Formula, System, Theory, Remark, Result
gaseous Ge(Me-amd)2, "name: bis(N,N'-dimethylacetamidinato)germanium", r2SCAN-D4//ωB97X-D3(BJ), not checked against measurements; the ion is at best metastable, AEA (anion rearranges) -0.66 eV; vertical detachment energy of the isomerized anion 0.51 eV
"Y₂O₃(111) (bixbyite, Ia-3, fluorinated surface, 3.1 F/nm²)", "reaction YI* + F* + SiI4(g) → YI2* + SiFI3(g) at a top Y atom (originally bonded to 3 O and 3 F), surface area of 1.94 nm² per cell", ωB97M-V//r2SCAN+rVV10, not checked against measurements; a state may be metastable, energy of reaction for ligand uptake -0.34 eV
rutile (titanium dioxide), "Pt-on-Ti substitution (Pt_Ti), charge +1, spin 1/2, about C1 symmetry, nucleus: O with 1 Pt at 1.90 Å and 2 Ti at 2.12 to 2.15 Å, with the most spin", DFT-HSE06, -, ¹⁷O hyperfine coupling (A_xx + A_yy + A_zz)/3 -42.8 MHz; ¹⁷O anisotropic HFCC A_aniso (A∥ = A_iso + 2A_aniso) -84.2 MHz; electric quadrupole interaction constant eQV_zz/h of O-17 7.30 MHz; asymmetry of the EFG tensor 0.30; net spin within the atom's Voronoi cell 0.531 electrons; site-projected net spin of s character (PAW sphere) 0.009 electrons
"the first intermediate in the aqueous cleavage of the Si-C bond of SiF3-C2H5 (a cluster model of a low-k film, as made or after a plasma) by HF2⁻", "3 further explicit waters, etchant at 1 mol/L, associative path; at this point: adduct", B3LYP-D4/C-PCM, -, Si(central)–C(leaving) bond length 1.870 Å
(101) surface of α-cristobalite SiO₂ with 4.9 Q³ silanols per nm², "reaction O-H* + LaCp3 → O-La(C5H5)2* + CpH (first ligand exchange), in-plane supercell area of 1.63 nm²", r2SCAN+rVV10, -, "E_HOMO − E_vac of the slab after the reaction step with any gaseous product removed -5.58 eV; E_LUMO of the reacted slab vs. vacuum (any gas-phase product removed) -1.65 eV; outward dipole moment change Δμ per cell after the reaction step, relative to the surface before it, excluding any gas-phase product 0.81 e Å"
Cu substituting for Co at the coincidence interface of Si-terminated CoSi2(111) with N-terminated wurtzite AlN(000-1), "preferred site, area per solute 1.10 nm², surface cell ratio 9:13, relative rotation 13.9°, residual AlN strain 0.7% / 0.7%", DFT-r2SCAN, "an idealized interface, with no sites tried inside the AlN", minimum Cu-N distance from the solute 2.03 Å; minimum Cu-Si distance from the solute 2.32 Å; net atomic charge of the Cu solute (Bader) 0.00 e; Hirshfeld-projected local moment on the Cu impurity atom 0.00 μB; V_Voronoi of the Cu solute 14.5 Å3
SiBrI(a) → SiI(a) + Br(a) on the Si-terminated (110) face of Mo₅Si₃, -, harmonic transition-state theory on rev-vdW-DF2, this method missed its lab check on barriers, "log10 of the forward rate constant in s⁻¹ at 200 °C 6.4; log10 of the forward rate constant in s⁻¹ at 300 °C 7.5; log10 of the forward rate constant in s⁻¹ at 400 °C 8.3; log10 of the reverse rate coefficient in s⁻¹ per surface site at 300 °C, for unit coverages of the reacting species 3.4"
the first intermediate in the aqueous cleavage of the B-O bond of BF2-OSi(OH)3 (a cluster model of borosilicate glass) by water (helped by NH3), "3 further explicit waters, etchant at 1 mol/L, associative path; at this point: adduct", ωB97M-V/SMD//B3LYP-D4, -, Wiberg bond order between the central B and the leaving O 0.80; q_IAO(central B) 1.00 e; IAO charge q(O) of the leaving atom -0.92 e
reactant complex of the gas-phase abstraction Rh(Me-amd)(CO)2 + Cl → Rh(CH3NC(CH2)NCH3)(CO)2 + HCl, "doublet; Me-amd: N,N'-dimethylacetamidinate", ωB97X-D3(BJ), -, "entropy difference ΔS vs. free reactants (298 K, 1 bar) -129.0 J/(mol K); r_Rh–Cl (extra reactant–reactant bond) 2.46 Å; Rh–Cl Mayer BO (additional inter-reactant bond) 0.85; overall charge on the first reactant's atoms by Hirshfeld (stockholder) partitioning 0.40 e; excess of spin-up over spin-down electrons on the first reactant's atoms 0.78"
Zn₂SnO₄ (P₄₁₂₂) doped to 1.5×10²¹ cm⁻³ with W on the Zn sublattice (6.25% of sites), "dopants: neutral and periodic, site neighbors: 6 O, lattice: undoped r2SCAN, site symmetry: 2, SOC: off", DFT-r2SCAN, not checked against measurements, "centroid of the minority-spin W d resonance in the conduction band, measured from the valence band maximum 5.37 eV; bottom of the minority-spin W d level in the conduction band above the valence band edge 4.77 eV; minority-spin W d CB-resonance top, E − E_VBM 5.81 eV; filling fraction of the minority-spin W d level resonant with the conduction band 0.0 %; percentage of the minority-spin W d level in the conduction band residing on the W atom 46 %"
"NiSi(010) (clean surface, Pnma indexing, b = shortest axis)", "surface Si atom (bonded to 4 Ni and Si, and to I of the adsorbate; level with the adsorbate-free surface's top heavy atom) beside intact adsorbed SiI4, at a coverage of 0.89/nm²", r2SCAN+rVV10, "the thin slab distorts; the surface is metastable, as it has a lower form; partly dissociated, with a bond stretched by over 18%; at best metastable, as a reacted form is lower", Si-Ni bond length (min) 2.25 Å; d_max(Si–Ni) 2.42 Å; interatomic distance between bonded Si atoms 2.43 Å; silicon–iodine bond distance to the adsorbate 2.72 Å
a free-standing (101) film of 6 cation layers cut from anatase (I41/amd) TiO2, "2×1 cell, bare, doped with 2 Nd for Ti and 1 O vacancy per 39 Å² cell, dopants in the middle layers", r2SCAN+rVV10, not checked against measurements, solution energy (taking up hexagonal Nd2O3 and giving off rutile TiO2) 0.726 eV per Nd; size of the change in the vacuum-level discontinuity caused by doping 0.48 eV
gallium nitride (GaN), "F interstitial neighboring a Mn-on-Ga substitution (Fᵢ–Mn_Ga), charge 0, spin 3/2, about Cs symmetry, nucleus: N with 3 Ga at 1.93 to 2.05 Å and 1 Mn at 1.97 Å, 1.97 Å from the atom with the most spin, mean of 2 alike", DFT-HSE06, -, ¹⁴N HFC principal value A_ii (lowest in magnitude) 0.15 MHz; nitrogen-14 hyperfine interaction tensor eigenvalue with the middle absolute value 1.39 MHz; principal ¹⁴N hyperfine coupling constant of largest magnitude -8.56 MHz; core spin-polarisation contribution to the ¹⁴N Fermi contact term 2.92 MHz
single-layer NbOI₂ with the NbOI₂ structure, "+4% strain along the M–O chain axis only, halide-bridged axis clamped, geometry relaxed from a polar starting point", DFT (LDA), not checked against measurements, "unit-cell length along the metal–oxygen chain direction 3.987 Å; periodicity along the halogen-bridged axis 7.402 Å; thickness from atomic positions (z_max − z_min) 4.50 Å; dimerization of the metal atoms, long minus short metal–metal separation across the halogen bridges 1.215 Å; in-plane P_2D 182 pC/m; Z_eff per metal atom over its polar displacement 8.9 e"
"AlMeCl2 adsorbed on Si(111), with one H on each top Si atom", "molecular adsorbate, areal density 0.87 nm⁻²", ωB97M-V//r2SCAN+rVV10, "not checked against measurements; counts from the monomer, though the vapour can be largely dimers", E_ads (negative for stable adsorption) -0.55 eV
amorphous ternary oxide containing gallium and zinc in a mole ratio of 1 to 2, "Zn atom (bonded to 4 O at 1.87 to 2.03 Å), quenched, defect-free, sample ID 3", HSE06 on r2SCAN geometries, "such values missed their lab check; a learned potential made the glass; the sign means little, as η is near 1", ⁶⁷Zn C_Q -16.6 MHz
aluminum nitride (AlN), "O-on-N substitution neighboring an O-on-N substitution (O_N–O_N), charge -1, spin 1/2, about C1 symmetry, nucleus: O with 3 Al at 1.79 to 1.85 Å, part of the defect, 3.8 Å from the atom with the most spin", DD-PBE0 on HSE06 geometries, "this charge is never the stable one; rough, as it's sensitive to the k-mesh", ¹⁷O hyperfine coupling (A_xx + A_yy + A_zz)/3 -6.17 MHz; ¹⁷O anisotropic HFCC A_aniso (A∥ = A_iso + 2A_aniso) -0.14 MHz
a single Sb adatom at a close-packed step of Nb(110), -, transition-state theory on RPBE with PBEsol's prefactor, the same calculation in r2SCAN+rVV10 missed its lab check on barriers; the slab's magnetism may be an artefact, rate constant k(25 °C) per path for descent of the step by hopping 7.1e-05 s⁻¹; rate constant k(100 °C) per path for descent of the step by hopping 0.14 s⁻¹; rate constant k(250 °C) per path for descent of the step by hopping 840 s⁻¹; rate constant k(400 °C) per path for descent of the step by hopping 100000 s⁻¹
amorphous ternary oxide containing indium and zinc in a mole ratio of 5 to 1, "O atom (neighbours Zn at 1.89 Å (which has 4 O), In at 2.07 Å (5 O), In at 2.14 Å (5 O), In at 2.34 Å (4 O); 2.79 Å from the defect) at an O vacancy (charge 0; the missing O was bonded to 3 In; nearest metals In at 1.5 Å, In at 1.9 Å, In at 2.7 Å, In at 2.8 Å and Zn at 2.9 Å), spectral broadening 1 eV, measured ZnO peak used as the energy calibration standard", LAK with a full core hole on r2SCAN geometries, not checked against measurements; a learned potential made the glass, cross section at the 1st of 2 maxima in the O K-edge NEXAFS spectrum 0.99 Mb; cross section at the 2nd of 2 maxima in the O K-edge NEXAFS 0.64 Mb
bare Ge(100) showing the p(2×2) buckled-dimer structure, "reaction MoO2Cl2 → MoO2Cl* + Cl* (dissociative adsorption), A = 1.28 nm² per surface cell", r2SCAN+rVV10, not checked against measurements; its electronic state is in doubt, reaction energy from separated reactants to product -1.90 eV
amorphous ternary oxide containing indium and gallium in a mole ratio of 1 to 5, "O atom (bonded to 3 Ga; 3.84 Å from the defect) at an O vacancy (charge +2; the missing O was bonded to 1 In and 2 Ga; nearest metals Ga at 2.4 Å, Ga at 2.6 Å, In at 2.6 Å, In at 3.0 Å and Ga at 3.1 Å)", LAK on r2SCAN geometries, such values missed their lab check; a learned potential made the glass; includes a lasting rearrangement of the glass, ¹⁷O NMR quadrupolar coupling parameter C_Q 3.81 MHz
As vacancy near the interface of Al₂O₃ on As-terminated GaAs(001), "9.4 Å into the GaAs from interface 1, the upper As-terminated (001) face of GaAs against Al2O3, at a site bonded to 4 Ga", DFT-r2SCAN, one site in one model; shallow levels aren't counted; the defect moves or rebonds away from this site, stable charge state q at E_F = E_V (GaAs) 1 e; stable charge state for the Fermi level at the GaAs conduction band minimum -3 e
gallium arsenide (GaAs), "N interstitial (Nᵢ), spin magnetic moments of 0 and 1 μB in charge states +1 and 0, respectively, metastable in charge state +1", DD-r2SCAN, one charge would lose its carrier to a band; such values missed their lab check, classical (Franck-Condon) emission energy for radiative electron capture at charge +1 1.27 eV; vertical photoionization energy for hole emission from charge state +1 0.07 eV
the reaction H2* → 2 H* on Mo(321) precovered with 1.8 C6H6 per nm², 1.67 nm² cell, harmonic transition-state theory on rev-vdW-DF2, this method missed its lab check on clean surfaces' barriers, "log10 of the reverse rate coefficient in s⁻¹ per surface site at 300 °C, for unit coverages of the reacting species 3.1; decadic logarithm of the reactive sticking coefficient at 300 °C in the absence of blocking by the layer -0.1"
OH adsorbed on (211)-oriented rhodium after prior adsorption of 1.7 C₅H₅ groups per nm², in-plane cell area 1.78 nm², optB88-vdW//rev-vdW-DF2, the same calculation in rev-vdW-DF2 missed its lab check on clean surfaces; the search may have missed a lower arrangement of the layer, reaction energy of formation from gaseous H₂O and gaseous H₂ -0.59 eV
hydroxylated C-type (bixbyite) In₂O₃(111) with 3.4 bridging OH per square nanometre, "etch step *In + *OH + HF(g) + H2O(g) → *In-F + H2O(g) + H2O(g) (HF turning OH into H2O, with H2O as the proton's relay), simulation cell of 1.78 nm²", r2SCAN+rVV10, -, equilibrium length of the product's new In-F bond 2.22 Å
gas-phase dissociative electron attachment e⁻ + CoCp(C2Me2) → CoCp⁻ + MeC≡CMe, C2Me2: 2-butyne, B2GP-PLYP-D3(BJ)//ωB97X-D3(BJ), not checked against measurements; a ground state's spin is unsure; spin-contaminated; a structure keeps a stray imaginary mode, 0 K thermochemical threshold energy 0.82 eV
gas-phase dissociation Cr(CO)4(NCMe) → Cr(CO)4 + MeCN, NCMe: acetonitrile, PBE0-D3(BJ)//ωB97X-D3(BJ), not checked against measurements, bond dissociation energy at 0 K 1.44 eV
"SiH₃Cl* dissociation to SiH₃* and Cl* on C₆H₆-precovered (1.7 nm⁻²), Si-terminated C54-TiSi₂(111)", in-plane cell area 1.82 nm², harmonic transition-state theory on RPBE//rev-vdW-DF2, "only an estimate, as no saddle converged", "log10 of the reverse rate coefficient in s⁻¹ per surface site at 300 °C, for unit coverages of the reacting species 8.6; decadic logarithm of the reactive sticking coefficient at 300 °C in the absence of blocking by the layer -7.8"
gas-phase reaction Si(OCH3)3(CH2CH2CH3) + Si(OH)(OSiH3)3 → Si(OH)(OCH3)2(CH2CH2CH3) + Si(OCH3)(OSiH3)3, second reactant: a molecular model of a lone silanol; surface modeled: silica, PBE0-D3(BJ) on a saddle from the learned potential OrbMol-v2, not checked against measurements; DFT didn't confirm this saddle, ΔE_el(separated reactants → TS) for step 2 of 2 on the singlet potential energy surface 28.5 kJ mol⁻¹
Si4O5N2 on Si(001), O atom (bonded to 2 Si at 1.61 to 1.67 Å with an angle of 168°; 4.8 Å from the defect's centre; 0.5 Å into the amorphous Si4O5N2 from the interface) at an O vacancy with added H (charge -1; 2.1 Å into the amorphous Si4O5N2 from the interface) in a stack, r2SCAN ΔSCF on HSE06 geometries, atoms' shifts narrowly missed their lab check; one small model of the interface, ΔE_B(O 1s) referenced to the average line position inside the a-Si₄O₅N₂ layer without the defect -1.25 eV
CH₃CH₂I* → CH₂CH₂I* + H* on Ru(0001) precovered with 2.9 CH₂CHCH₂/nm², in-plane cell area 1.02 nm², optB88-vdW//rev-vdW-DF2, the same calculation in rev-vdW-DF2 missed its lab check on clean surfaces' barriers, "E_TS − E_IS, with the adsorbed reactant as initial state 1.07 eV"